Compound & Case & Method & Remark & Result \\
\hline
reaction Si3H8* → SiH3SiH2SiH2* + H* on Si-terminated tetragonal MoSi2(112) precovered with 4.0 PF3 per nm² & slab cell with a surface area of 1.24 nm² & rev-vdW-DF2 & the layer has a lower arrangement that the search missed; the surface itself rearranges; counts from the reactant's rearranged layer; the top may be too high, as its layer is in a higher form than the reactant's; the search may have missed a lower arrangement of the layer & Si-H distance in the transition state (breaking bond) 1.63 Å; magnitude of the transition state's imaginary frequency (rigid slab) 78 cm-1; net Bader charge on the adsorbate in the transition state -0.03 e; zero-point correction to the forward barrier -0.05 eV \\
the reaction cyclo[CH(SiH)CHCHCHCH]* → cyclo[CH(Si)CHCHCHCH]* + H* on Si-terminated HfSi(210) (axes b < c < a) & - & rev-vdW-DF2 & - & Si-H distance in the transition state (breaking bond) 2.27 Å; magnitude of the transition state's imaginary frequency (rigid slab) 742 cm-1; net Bader charge on the adsorbate in the transition state -0.82 e; zero-point correction to the forward barrier -0.07 eV \\
the reaction [CH3][N]1[SiH]2[N]([CH3])[C]12[CH3]* → [CH3][N]1[Si]2[N]([CH3])[C]12[CH3]* + H* on Co(0001) & - & rev-vdW-DF2 & it probably has a faster way to split & Si-H distance in the transition state (breaking bond) 1.97 Å; magnitude of the transition state's imaginary frequency (rigid slab) 329 cm-1; net Bader charge on the adsorbate in the transition state 0.47 e \\
reaction SiH3Cl* → SiH2Cl* + H* on Si-terminated PtSi(011) (axes b < a < c) precovered with 3.8 CH2CHCH2 per nm² & slab cell with a surface area of 1.58 nm² & rev-vdW-DF2 & - & Si-H distance in the transition state (breaking bond) 1.66 Å; magnitude of the transition state's imaginary frequency (rigid slab) 151 cm-1; net Bader charge on the adsorbate in the transition state -0.23 e; zero-point correction to the forward barrier -0.09 eV \\
surface reaction Si3H8(ads) → SiH3SiH2SiH2(ads) + H(ads) on Ni/Si-terminated NiSi(111) initially covered with PF3 at 2.6 per nm² & slab cell with a surface area of 1.16 nm² & rev-vdW-DF2 & - & Si-H distance in the transition state (breaking bond) 1.98 Å; magnitude of the transition state's imaginary frequency (rigid slab) 474 cm-1; net Bader charge on the adsorbate in the transition state -0.15 e; zero-point correction to the forward barrier -0.09 eV \\
reaction SiH3N(CH3)2* → SiH2N(CH3)2* + H* on Si-terminated IrSi(011) (axes b < a < c) precovered with 3.8 N(CH3)2 per nm² & slab cell with a surface area of 1.57 nm² & rev-vdW-DF2 & the layer rearranges into a higher form than its reference, and a lower one may exist & Si-H distance in the transition state (breaking bond) 1.55 Å; magnitude of the transition state's imaginary frequency (rigid slab) 80 cm-1; net Bader charge on the adsorbate in the transition state -0.06 e; zero-point correction to the forward barrier -0.07 eV \\
reaction SiHCl3* → SiCl3* + H* on Si-terminated NiSi2(111) precovered with 1.7 PF3 per nm² & slab cell with a surface area of 1.15 nm² & rev-vdW-DF2 & - & Si-H distance in the transition state (breaking bond) 1.59 Å; magnitude of the transition state's imaginary frequency (rigid slab) 143 cm-1; net Bader charge on the adsorbate in the transition state -0.35 e; zero-point correction to the forward barrier -0.08 eV \\
surface reaction SiH3N(CH3)2_ad → SiH2N(CH3)2_ad + H_ad on Si-terminated TaSi2(10-12) in the presence of 15.7 coadsorbed F per nm² & slab cell with a surface area of 1.53 nm² & rev-vdW-DF2 & the layer has a lower arrangement that the search missed; the barrier may be too high, as the path starts above the reactants' lowest state; the surface itself rearranges; counts from the reactant's rearranged layer; the top may be too high, as its layer is in a higher form than the reactant's; the search may have missed a lower arrangement of the layer; may include a further rebuilding of the surface & Si-H distance in the transition state (breaking bond) 2.21 Å; magnitude of the transition state's imaginary frequency (rigid slab) 289 cm-1; net Bader charge on the adsorbate in the transition state 0.26 e; zero-point correction to the forward barrier -0.05 eV \\
the reaction SiH4* → SiH3* + H* on Ir(211) precovered with 1.6 hfac per nm² & 1.82 nm² cell, hfac: hexafluoroacetylacetonate & rev-vdW-DF2 & the saddle is mainly another motion than the bond's breaking; a reactant or product has no intact minimum & Si-H distance in the transition state (breaking bond) 1.54 Å; magnitude of the transition state's imaginary frequency (rigid slab) 34 cm-1; net Bader charge on the adsorbate in the transition state 0.07 e; zero-point correction to the forward barrier -0.01 eV \\
the reaction SiH3Cl* → SiH2Cl* + H* on Si-terminated NbSi2(10-12) precovered with 5.2 I per nm² & 1.53 nm² cell & rev-vdW-DF2 & the saddle has no imaginary mode on a rigid slab; the layer rearranges into a higher form than its reference, and a lower one may exist; getting through the layer probably has a higher barrier & Si-H distance in the transition state (breaking bond) 2.08 Å; net Bader charge on the adsorbate in the transition state -0.80 e; zero-point correction to the forward barrier -0.09 eV \\
surface reaction SiH3N(CH3)2_ad → SiH2N(CH3)2_ad + H_ad on Si-terminated Mo3Si(110) in the presence of 14.8 coadsorbed F per nm² & slab cell with a surface area of 1.35 nm² & rev-vdW-DF2 & the surface itself rearranges; counts from the reactant's rearranged layer; the top may be too high, as its layer is in a higher form than the reactant's; may include a further rebuilding of the surface; the saddle is mainly another motion than the bond's breaking & Si-H distance in the transition state (breaking bond) 2.75 Å; magnitude of the transition state's imaginary frequency (rigid slab) 34 cm-1; net Bader charge on the adsorbate in the transition state -0.03 e; zero-point correction to the forward barrier -0.01 eV \\
SiH2Cl2* → SiHCl2* + H* on Co/Si-terminated CoSi(100) with 1.9 Cp/nm² preadsorbed & slab cell with a surface area of 1.56 nm² & rev-vdW-DF2 & - & Si-H distance in the transition state (breaking bond) 2.58 Å; magnitude of the transition state's imaginary frequency (rigid slab) 458 cm-1; net Bader charge on the adsorbate in the transition state -0.46 e; zero-point correction to the forward barrier -0.07 eV \\